Calculated properties

formula	symmetry	system	method	result	measured
MnReN<sub>2</sub>	R3m, #160	-	r²SCAN	D<sub>calc</sub> 10.48 g/cc; E<sub>compound</sub> − E<sub>competing</sub> phases 154 meV/atom; cohesive energy per atom 5.26 eV atom⁻¹; electronic density of states at the Fermi level N(E<sub>F</sub>) 0.12 per eV per atom	-
Ba<sub>2</sub>O(O<sub>2</sub>)	C2/m, #12	-	r²SCAN	D<sub>calc</sub> 5.77 g/cc; E<sub>compound</sub> − E<sub>competing</sub> phases 10 meV/atom; cohesive energy per atom 4.87 eV atom⁻¹	-
KFe4N4	Cmmm	-	r²SCAN	D<sub>calc</sub> 3.71 g/cc; cohesive energy per atom 4.34 eV atom⁻¹; electronic density of states at the Fermi level N(E<sub>F</sub>) 0.359 per eV per atom	-
Cs10MoAs14O3SI2	P1	no spin	r²SCAN+rVV10	D<sub>calc</sub> 4.13 g/cc; cohesive energy per atom 3.28 eV atom⁻¹	-
Ge2Si3Se5	P-1	-	r²SCAN	D<sub>calc</sub> 4.07 g/cc; E<sub>compound</sub> − E<sub>competing</sub> phases 44 meV/atom; cohesive energy per atom 3.79 eV atom⁻¹	-
KSbF<sub>6</sub>	Fm-3m, #225	-	r²SCAN	D<sub>calc</sub> 2.46 g/cc; E<sub>compound</sub> − E<sub>competing</sub> phases 19 meV/atom; cohesive energy per atom 3.84 eV atom⁻¹	KSbF6 (cubic, Ia-3): density 3.457 g/cm³
Zr3C	R-3c	-	r²SCAN	D<sub>calc</sub> 6.22 g/cc; E<sub>compound</sub> − E<sub>competing</sub> phases 105 meV/atom; cohesive energy per atom 6.62 eV atom⁻¹; electronic density of states at the Fermi level N(E<sub>F</sub>) 0.79 per eV per atom	-
TiMn	Pm-3m, #221	-	r²SCAN	D<sub>calc</sub> 6.14 g/cc; E<sub>compound</sub> − E<sub>competing</sub> phases -21 meV/atom; cohesive energy per atom 4.08 eV atom⁻¹; electronic density of states at the Fermi level N(E<sub>F</sub>) 0.87 per eV per atom	-
TaV<sub>2</sub>C<sub>2</sub>	R-3m, #166	-	r²SCAN	D<sub>calc</sub> 9.29 g/cc; E<sub>compound</sub> − E<sub>competing</sub> phases 86 meV/atom; cohesive energy per atom 7.08 eV atom⁻¹; electronic density of states at the Fermi level N(E<sub>F</sub>) 0.43 per eV per atom	-
BaTa<sub>3</sub>Zn<sub>5</sub>	P-3m1, #164	-	r²SCAN	D<sub>calc</sub> 8.47 g/cc; E<sub>compound</sub> − E<sub>competing</sub> phases 48 meV/atom; cohesive energy per atom 3.82 eV atom⁻¹; electronic density of states at the Fermi level N(E<sub>F</sub>) 0.53 per eV per atom	-
Co<sub>2</sub>Ni<sub>3</sub>In	Cmmm, #65	-	r²SCAN	D<sub>calc</sub> 9.35 g/cc; E<sub>compound</sub> − E<sub>competing</sub> phases 129 meV/atom; cohesive energy per atom 4.26 eV atom⁻¹; electronic density of states at the Fermi level N(E<sub>F</sub>) 0.56 per eV per atom	-
Mo<sub>11</sub>Si<sub>5</sub>	Fmm2, #42	spin polarization neglected	r²SCAN	D<sub>calc</sub> 8.54 g/cc; cohesive energy per atom 5.60 eV atom⁻¹; electronic density of states at the Fermi level N(E<sub>F</sub>) 0.693 per eV per atom	-
Fe<sub>4</sub>Ni<sub>2</sub>Pt	P4/mmm, #123	-	r²SCAN	D<sub>calc</sub> 10.47 g/cc; E<sub>compound</sub> − E<sub>competing</sub> phases 20 meV/atom; cohesive energy per atom 4.96 eV atom⁻¹; electronic density of states at the Fermi level N(E<sub>F</sub>) 0.60 per eV per atom	-
Ru<sub>2</sub>VO<sub>4</sub>F<sub>2</sub>	Pmn2<sub>1</sub>, #31	-	r²SCAN+U	D<sub>calc</sub> 5.94 g/cc; E<sub>compound</sub> − E<sub>competing</sub> phases 78 meV/atom; electronic density of states at the Fermi level N(E<sub>F</sub>) 0.34 per eV per atom	-
CuS	P-3m1, #164	-	r²SCAN+rVV10	D<sub>calc</sub> 4.66 g/cc; cohesive energy per atom 3.84 eV atom⁻¹; electronic density of states at the Fermi level N(E<sub>F</sub>) 0.746 per eV per atom	CuS (P63/mmc): cohesive energy 670.2 kJ/mol, or 3.473 eV per atom (298 K); CuS (covellite, P63/mmc): density 4.681 g/cm³
Mo<sub>2</sub>CoNiPt<sub>3</sub>	Cm, #8	-	r²SCAN	D<sub>calc</sub> 15.20 g/cc; E<sub>compound</sub> − E<sub>competing</sub> phases 15 meV/atom; cohesive energy per atom 5.64 eV atom⁻¹; electronic density of states at the Fermi level N(E<sub>F</sub>) 0.67 per eV per atom	-